harmonic transition-state theory on r2SCAN+rVV10//rev-vdW-DF2 predicts that the reaction Ru(Me-amd)2(CO)2* → Ru(CH3NC(CH3)NCH2)(Me-amd)(CO)2* + H* on Ru(0001) precovered with 10.1 H per nm² (1.59 nm² cell, Me-amd: N,N'-dimethylacetamidinate) (remark: the same calculation in rev-vdW-DF2 missed its lab check on clean surfaces' barriers; a stray imaginary mode, so a lower structure may lie near; the search may have missed a lower arrangement of the layer; may be too fast, as any rise to the separated fragments isn't counted) has a base-10 logarithm of the forward reaction rate constant in s⁻¹ at 200 °C of 7.9, a base-10 logarithm of the forward reaction rate constant in s⁻¹ at 300 °C of 8.9 and a base-10 logarithm of the forward reaction rate constant in s⁻¹ at 400 °C of 9.6. harmonic transition-state theory on rev-vdW-DF2 predicts that the RhCl(PF3)2* fragmentation step giving RhCl(PF3)* + PF3* on an Rh(100) slab (remark: this method missed its lab check on barriers; a bond is so stretched that an adsorbate may be little more than its pieces; it probably has a faster way to split) has a base-10 logarithm of the forward reaction rate constant in s⁻¹ at 200 °C of 11.5, a base-10 logarithm of the forward reaction rate constant in s⁻¹ at 300 °C of 11.6 and a base-10 logarithm of the forward reaction rate constant in s⁻¹ at 400 °C of 11.6. harmonic transition-state theory on RPBE//rev-vdW-DF2 gives the reaction MoCl4* → MoCl3* + Cl* on Mo(110) precovered with 10.7 NH per nm² (1.12 nm² cell) (remark: an adsorbed state may be short-lived; may be too fast, as any rise to the separated fragments isn't counted) a base-10 logarithm of the forward reaction rate constant in s⁻¹ at 200 °C of 12.2, a base-10 logarithm of the forward reaction rate constant in s⁻¹ at 300 °C of 12.3 and a base-10 logarithm of the forward reaction rate constant in s⁻¹ at 400 °C of 12.3. harmonic transition-state theory on rev-vdW-DF2 predicts that the conversion of adsorbed CH₂CCH and adsorbed oxygen into adsorbed CHCCH and adsorbed OH on Ir(100) (remark: this method missed its lab check on barriers) has a log10 k_fwd (s⁻¹ per site, unit coverages) at 200 °C of 4.0, a log10 k_fwd (s⁻¹ per site, unit coverages) at 300 °C of 5.6, a log10 k_fwd (s⁻¹ per site, unit coverages) at 400 °C of 6.7 and a 300 °C reverse rate constant per site at unit coverages, log10(k/s⁻¹) of 7.7.